crystal, case, theory, on-site force constant of Fe (softest direction) [eV/Å²], on-site force constant of Fe (intermediate direction) [eV/Å²], on-site force constant of Fe (stiffest direction) [eV/Å²]
zinc monoselenide, "Fe interstitial, charge state +1, 3 unpaired electrons", r2SCAN, 2.6, 2.6, 3.8